RP-structured Sr$_3$Hf$_2$O$_7$, (001) film at +2% biaxial strain, space group Cmc21, the ideal Ruddlesden-Popper cell's axes a ≤ b, single domain at 0 K and fixed strain | r²SCAN+rVV10 with PBEsol's Born charges and ε∞ (remark: not checked against measurements; the cell is polar, so this may be a frozen ferroelectric's response) | mean static permittivity: 31.1 | static permittivity normal to the film: 15.9 | static permittivity along a: 38.7 | static permittivity along b: 38.7 | static permittivity along c: 15.9